## MgNi2In4 [R-3m]
LDA results
density of states within about 0.4 eV of the Fermi level: 0.482 states/eV per atom

## PdLa$_2$Ca [Pnma, No. 62]
HSE06 results
density of states within about 0.4 eV of the Fermi level: 0.856 states/eV per atom

## MgSrBa$_2$Si$_2$ [Pmc2$_1$, No. 26]
PBEsol+D3(BJ) results
remark: doubtful: the gap is so narrow that the bands may be crossed or inverted
calculated band gap: 0.06 eV

## Sn$_2$Ag$_6$Sr [P4/mmm, No. 123], Pb$_\text{Ag}$ center (14-fold site), 1 in 24
HSE06 results
remark: doubtful: it includes the strain energy of another functional's geometry
substitution energy: 0.42 eV

## CoRuNb(11$\bar{2}$0) surface [P6$_3$/mmc, No. 194], 8.4 Å film
r2SCAN results
density of states within about 0.2 eV of the Fermi level: 0.746 states/eV per atom

## HfNiAs$_2$, (100) film, about 10 Å thick (on the ordered crystal's own axes)
HSE06 results
calculated band gap: 0.00 eV

## CoV$_{10}$(001) surface [C2/m, No. 12], 11.1 Å film
r2SCAN+rVV10 results
density of states within about 0.2 eV of the Fermi level: 1.138 states/eV per atom

## ordered Hf$_{0.6}$Ti$_{0.4}$S$_2$ [C2/m, No. 12]
rVV10 results
calculated smallest direct gap: 0.411 eV

## AlLa$_2$Mg(110) surface [Fm$\bar{3}$m, No. 225], 5.4 Å film
r2SCAN+SOC results
calculated band gap: 0.00 eV

## Ti2Ir2CoCuAl2 [P-4m2], neutral Co-on-Ir antisite (site 1 of 2), 32-atom cell
r2SCAN results
density of states within about 0.4 eV of the Fermi level: 0.458 states/eV per atom
spin polarisation near the Fermi level: 30.31 %
net spin moment of the cell: 6.089 μB
largest spin moment on one atom: 1.433 μB

## In$_5$Rh [Pmma, No. 51], Zn$_\text{In}$ center (site 1 of 4), 1 in 20
HSE06 results
density of states within about 0.4 eV of the Fermi level: 0.307 states/eV per atom

## rock-salt scandium monosulfide [Fm$\bar{3}$m, No. 225], Nb$_\text{Sc}$ center, 1 in 16
r2SCAN+rVV10 results
density of states within about 0.4 eV of the Fermi level: 0.553 states/eV per atom

## gamma-CsPbI3 [Pnma], (010) surface, 9.5 Å film
HSE06 results
calculated band gap: 3.58 eV

## Ga2PSb [I-42d], (110) surface, 4.1 Å film
HSE06 results
ionization energy: 5.60 eV

## Nb2MoCo [Fm-3m], (110) surface, 6.6 Å film
optPBE-vdW results
remark: doubtful: it includes the strain energy of another functional's geometry
surface energy: 2.42 J/m2

## V2Ir3Al [P4/mmm], (110) surface, 3.9 Å film
r2SCAN+SOC results
surface energy: 2.85 J/m2

## TeAsCl, S substituting for Cl in a sheet, 1 in 12
LDA results
remark: doubtful
work function: 5.48 eV

## Al$_4$Ni$_2$RhRu [P4/mmm, No. 123], Co$_\text{Ru}$ center, 1 in 4
PBEsol+SOC results
remark: doubtful
net spin moment of the cell: 1.039 μB

## Sc3Rh [Pnma], (001) surface, 9.0 Å film
PET-OMat-S (machine-learned potential) results
surface energy: 1.29 J/m2

## GaFe$_6$Ge [P$\bar{6}$m2, No. 187], neutral V$_\text{Fe}$ center (site 2 of 2), 24-atom cell
PBEsol results
density of states within about 0.4 eV of the Fermi level: 0.831 states/eV per atom
spin polarisation near the Fermi level: -18.91 %
net spin moment of the cell: 35.51 μB
largest spin moment on one atom: 2.199 μB

## Bi$_2$AuAgSr$_2$ [P$\bar{4}$m2, No. 115]
BLYP results
density of states within about 0.4 eV of the Fermi level: 0.163 states/eV per atom
energy of mixing from SrAuBi and SrAgBi in the F-43m structure: 1.305 meV/atom

## Ag2TeS3 [Cc], (010) surface, 17.0 Å film
HISS+SOC results
calculated band gap: 2.73 eV

## Rh$_5$Ge$_3$, (100) film, about 14 Å thick, with Au for the outermost Rh
PBEsol results
work function: 4.68 eV

## Bi$_4$As$_4$Se$_8$Te$_3$S [Pm, No. 6]
rev-vdW-DF2 results
formation energy: -0.18 eV/atom

## ZrHf$_2$Se$_2$Te$_4$ [P3m1, No. 156], Sb$_\text{Se}$ center (next to 3 Zr), 1 in 8
MS-B86bl results
density of states within about 0.4 eV of the Fermi level: 0.233 states/eV per atom

## V2ZnN [R-3m], (11-20) surface, 7.1 Å film
SG4 results
remark: doubtful: it includes the strain energy of another functional's geometry
surface energy: 2.56 J/m2

## HgPdLa [P$\bar{6}$2m, No. 189]
rev-vdW-DF2 results
density of states within about 0.2 eV of the Fermi level: 0.672 states/eV per atom

## Cu$_2$YO$_4$ [C2/c, No. 15], As$_\text{O}$ center, 1 in 16
r2SCAN results
remark: doubtful: the average over energy may be far from the value at the Fermi level itself, and can even change the other way
density of states within about 0.4 eV of the Fermi level: 0.154 states/eV per atom
spin polarisation near the Fermi level: 18.61 %

## Co$_7$Hf$_4$Ge$_6$ [Im$\bar{3}$m, No. 229], Ir$_\text{Co}$ center (6-fold site), 1 in 14
PBEsol results
density of states within about 0.4 eV of the Fermi level: 0.495 states/eV per atom

## Os$_2$KCsF$_{12}$ [R$\bar{3}$m, No. 166]
AM05 results
net magnetic moment: 0.38 μB/atom

## K2Po [Fm-3m], (111) surface, 9.6 Å film
HSE06 results
calculated smallest direct gap: 2.380 eV

## Al$_2$Fe$_3$V$_3$ [R3m, No. 160], neutral vanadium antisite on the Al site (next to 7 Fe and 7 V), 32-atom cell
r2SCAN results
remark: doubtful
density of states within about 0.4 eV of the Fermi level: 0.442 states/eV per atom
spin polarisation near the Fermi level: -30.26 %
net spin moment of the cell: 10.02 μB
largest spin moment on one atom: 1.712 μB